Crystal & Space group & Theory & Result \\
\hline
Cs$_2$HgGeTe$_4$ & C2/c, no. 15 & r²SCAN+rVV10 & shear modulus 5 GPa; Young's modulus 14 GPa \\
MnPtO$_4$ & Fdd2, no. 43 & r²SCAN+U & volume 10.0 Å³ per atom \\
Li7Nb8O24 & P1 & HSE06 & calculated band gap 2.34 eV \\
TlIn$_3$F$_6$ & P4/mmm, no. 123 & r²SCAN+rVV10 & formation energy -2.11 eV per atom \\